Calculated properties

| Formula | Space group | Functional | Formation energy [eV per atom] |
|---|---|---|---|
| Ru2ThSi2 | I4/mmm, #139 | r²SCAN | -0.99 |
| GaPtCa | Pnma, #62 | r2SCAN+rVV10 | -0.97 |